Calculated properties

1. Ga$_{3}$AlIn$_{4}$P$_{8}$ (P3m1, #156): GFN1-xTB (tight binding) ω$_{max}$(Γ) of the simulation cell 400.8 cm⁻¹
2. PbGe (F$\bar{4}$3m, #216): PET-MAD-S 1.6 (machine-learned potential) ω$_{max}$(Γ) of the simulation cell 188.8 cm⁻¹
3. HgMgS$_{2}$ (R3m, #160): DFT-PBEsol ω$_{max}$(Γ) of the simulation cell 333.7 cm⁻¹
4. Ge2Bi2SeSTe3 (Cm): SevenNet-0 (machine-learned potential) ω$_{max}$(Γ) of the simulation cell 237.7 cm⁻¹
5. PbSnSe$_{2}$ (P4/mmm, #123): DFT-PBEsol ω$_{max}$(Γ) of the simulation cell 104.6 cm⁻¹
6. Zr$_{2}$SrBaO$_{6}$ (I4mm, #107): DFT-PBE ω$_{max}$(Γ) of the simulation cell 792.5 cm⁻¹
7. Si$_{5}$GeN$_{8}$ (R$\bar{3}$m, #166): DFT-PBE ω$_{max}$(Γ) of the simulation cell 908.4 cm⁻¹, mixing energy relative to Ge$_{3}$N$_{4}$ and Si$_{3}$N$_{4}$ in the Fd$\bar{3}$m structure 38.42 meV/atom
8. NbTaSc$_{2}$O$_{8}$ (Cm, #8): MACE-MPA-0 (machine-learned potential) ω$_{max}$(Γ) of the simulation cell 939.0 cm⁻¹
9. Hf2SiGeO8 (Immm): MACE-MPA-0 (machine-learned potential) ω$_{max}$(Γ) of the simulation cell 801.8 cm⁻¹, mixing energy relative to HfSiO$_{4}$ and HfGeO$_{4}$ in the Cmmm structure 1.322 meV/atom
10. Ni2Cu2AlIn3 (I4mm): SevenNet-0 (machine-learned potential) ω$_{max}$(Γ) of the simulation cell 244.7 cm⁻¹, mixing energy relative to NiCuAl$_{2}$ and NiCuIn$_{2}$ in the P4/mmm structure 10.73 meV/atom
11. Ga$_{3}$AlO$_{6}$ (R3, #146): DFT-PBE ω$_{max}$(Γ) of the simulation cell 654.1 cm⁻¹, mixing energy relative to Al$_{2}$O$_{3}$ and Ga$_{2}$O$_{3}$ in the R$\bar{3}$ structure 10.70 meV/atom
12. Ga$_{3}$In$_{2}$AlN$_{6}$ (C2/m, #12): r2SCAN+D3(BJ) ω$_{max}$(Γ) of the simulation cell 672.1 cm⁻¹
13. GaAl$_{2}$InPAs$_{3}$ (Pm, #6): DFT-PBEsol ω$_{max}$(Γ) of the simulation cell 401.6 cm⁻¹, mixing energy relative to InGa$_{3}$PAs$_{3}$ and InAl$_{3}$PAs$_{3}$ in the Pm structure 0.456 meV/atom
14. AlGaNSb (P222$_{1}$, #17): MACE-MPA-0 (machine-learned potential) ω$_{max}$(Γ) of the simulation cell 466.1 cm⁻¹
15. LiS (P6$_{3}$/mmc, #194): DFT-PBEsol ω$_{max}$(Γ) of the simulation cell 453.6 cm⁻¹
16. Bi$_{2}$Sb$_{2}$S$_{3}$Te$_{3}$, isolated sheet: DFT-PBE ω$_{max}$(Γ) of the simulation cell 231.8 cm⁻¹
17. BaSrTi2O6 (Fm-3m): DFT-PBE ω$_{max}$(Γ) of the simulation cell 749.9 cm⁻¹
18. GeSi$_{5}$P$_{8}$ (Pm, #6): PET-OMat-S (machine-learned potential) ω$_{max}$(Γ) of the simulation cell 531.8 cm⁻¹
19. Zn$_{2}$SeS (P$\bar{4}$m2, #115): PET-MAD-S 1.6 (machine-learned potential) ω$_{max}$(Γ) of the simulation cell 295.5 cm⁻¹, mixing energy relative to ZnS and ZnSe in the F$\bar{4}$3m structure 10.92 meV/atom
20. B1 BaS: DFT-PBE ω$_{max}$(Γ) of the simulation cell 172.6 cm⁻¹
21. AlB2-type TaB$_{2}$: DFT-r2SCAN ω$_{max}$(Γ) of the simulation cell 802.0 cm⁻¹
22. PbFCl-type BaFCl: DFT-PBEsol ω$_{max}$(Γ) of the simulation cell 288.2 cm⁻¹
23. NaCl-type BaSe: DFT-PBEsol ω$_{max}$(Γ) of the simulation cell 119.0 cm⁻¹
24. InGaSc2O6 (Cm): MACE-MPA-0 (machine-learned potential) ω$_{max}$(Γ) of the simulation cell 663.6 cm⁻¹